1. Ag1 Li1 O1 (P-42m): SevenNet-0 (machine-learned potential) bulk modulus B0 49 GPa
2. Ag1 F6 Ge1 Rb1 (P3m1): PBE cell parameter a 5.770 Å, cell parameter along the c axis 5.353 Å, density 4.088 g/cm³, average distance from each atom to its closest neighbor 2.030 Å, shortest Ge–X distance (X in the first shell) 1.831 Å, maximum distance from Ge to its first-shell neighbors 1.845 Å
3. Al5 Co2 (P6_3/mmc), -1.5% equibiaxial strain in (0001): PBEsol DOS within ~0.4 eV of EF 0.271 states/eV per atom, E_strained − E_unstrained 5.752 meV per atom, average in-plane stress (tensile positive) -4.603 GPa
4. As1 Ga1 In2 Sb2 (P3m1), uniaxially strained by +1% along [1-100]: PBE atomic volume 32.2 Å³/atom
5. zinc blende SiGe, sheared by +2.25% between the [110] and [001] axes: GFN1-xTB (tight binding) frequency of the lowest Γ-point optical mode (negative values denote imaginary frequencies) 326.7 cm⁻¹
6. Mo2 S3 Se1 (P3m1), uniaxially strained by +2.4% along [1-100]: PBE+D3(BJ) mean ε_trans -0.424 %
7. Al2 Co5 Cu1 (P3m1): PET-OMat-S (machine-learned potential) frequency of the lowest Γ-point optical mode (negative values denote imaginary frequencies) 64.16 cm⁻¹
8. Ca2NiSn2O7 (P-421m): PBE+U atomic volume 15.6 Å³/atom
9. C1 Si5 Sn2 (Cmm2): PET-OMat-S (machine-learned potential) (remark: without LO-TO splitting) top zone-centre optical mode 565 cm⁻¹
10. rutile (titanium(IV) oxide), sheared by +3% between the [001] and [100] axes: PBEsol orientationally averaged electronic relative permittivity εr,∞ 7.971, orientationally averaged refractive index in the long-wavelength limit 2.823 [expt.: unstrained TiO2 (rutile, P42/mnm): electronic permittivity = 7.37 (weighted mean over directions), refractive index = 2.71 (average)]
11. ScAlN2 (R3m), +0.75% biaxial strain in the (10-10) plane: PBEsol frequency of the lowest Γ-point optical mode (negative values denote imaginary frequencies) 158.0 cm⁻¹, orientationally averaged electronic relative permittivity εr,∞ 6.016, orientationally averaged refractive index in the long-wavelength limit 2.453
12. Br1 I3 Pb2 (P3m1): BLYP+D3 atomic volume 42.8 Å³/atom